Within DFT-PBEsol, a Mg_Be center in Be1 Cd1 Se2 (space group #122) (1 out of 8) is found to have a substitution energy of -0.7 eV.
An Al_Ga center in orthorhombic lanthanum gallium oxide (space group #62) (1 out of 8) was studied in DFT-r2SCAN, where its substitution energy equals -3.2 eV.
S substituting for O (site 4 of 4) in NbVO5 (space group Pnma) (1 in 20) was studied in DFT-HSE06, where its substitution energy equals 3.0 eV.
A Cu_Co center in Co1 Y2 Zn1 (space group #225) (1 out of 8) was studied in DFT-PBEsol, where its substitution energy equals -0.4 eV.
Within DFT-PBEsol, a Ga_Zn center in chalcopyrite zinc silicon diarsenide (space group #122) (1 out of 8) is found to have a substitution energy of 0.8 eV.
Within BEEF-vdW, a Lu_In center in chalcopyrite copper indium ditelluride (1 out of 8) (remark: doubtful: it includes the strain energy of another functional's geometry) is found to have a substitution energy of -1.5 eV.
Within optB88-vdW, rubidium at the potassium position in K2HfTaO6 (space group Fm-3m) (1 in 8) (remark: doubtful: it includes the strain energy of another functional's geometry) is found to have a substitution energy of 0.3 eV.
Within PBEsol+D3, Bi substituting for Te (site 4 of 4) in Cd5HgS2Te4 (space group P3m1) (1 in 12) (remark: doubtful: it includes the strain energy of another functional's geometry) is found to have a substitution energy of 1.6 eV.
Al substituting for Zn (site 1 of 4) in Ti3NbZn8 (space group P3m1) (1 in 24) was studied in DFT-r2SCAN, where its substitution energy equals -0.3 eV.
Within PET-OMat-S (machine-learned potential), vanadium incorporated on the Mo sublattice (site 1 of 4) in Mo7 Nb1 (space group #123) (1 out of 28) is found to have a substitution energy of -0.3 eV.
Within MACE-MPA-0 (machine-learned potential), P substituting for S (site 3 of 7) in TaMo3S7Se (space group P3m1) (1 in 28) (remark: doubtful: it includes the strain energy of another functional's geometry) is found to have a substitution energy of 1.5 eV.
Cu substituting for Cr (site 3 of 3) in Cr5MnRh6 (space group Cmmm) (1 in 15) was studied in MACE-MPA-0 (machine-learned potential) (remark: not the ground state), where its substitution energy equals 0.1 eV.